Computed values

1. Ba<sub>3</sub>SiO (No. 15): r²SCAN+rVV10, with faces that a learned potential relaxed and DFT didn't energy of formation of a 5 nm nanocrystal based on surface slabs optimised with an ML potential instead of DFT -1.157 eV per atom
2. Ti6Fe5In2 (R-3m): r2SCAN rigidity modulus 45 GPa, modulus of elasticity 120 GPa
3. BaCo<sub>2</sub>F<sub>6</sub> (No. 225): HSE06 cell volume per atom 14.9 Å³ per atom
4. LaAgTi<sub>2</sub>O<sub>6</sub>(01-15) (No. 155): r2SCAN surface energy σ 0.94 J m-2